Simulation summary

two-atom system of uncharged Ca and Cu in free space, lowest electronic state found, classical scattering by the repulsive part of the potential, Cu striking Ca at rest, by laboratory energy by scalar-relativistic r²SCAN (remark: not checked against measurements) → nuclear stopping cross section (at 259 eV) 391 eV Å², nuclear stopping cross section (at 776 eV) 698 eV Å², nuclear stopping cross section (at 2586 eV) 1240 eV Å², nuclear stopping cross section (at 7757 eV) 1860 eV Å²
an isolated pair of neutral Ti and Ag atoms, lowest electronic state found, classical scattering by the repulsive part of the potential, Ti striking Ag at rest, by laboratory energy by scalar-relativistic r²SCAN (remark: not checked against measurements) → nuclear stopping cross section (at 144 eV) 247 eV Å², nuclear stopping cross section (at 433 eV) 459 eV Å², nuclear stopping cross section (at 1444 eV) 846 eV Å², nuclear stopping cross section (at 4331 eV) 1310 eV Å²